Calculated properties

Formula & Symmetry & Functional & Formation energy [eV per atom] \\
\hline
Rh$_{6}$YB$_{4}$ & P-6m2 & r²SCAN & -0.41 \\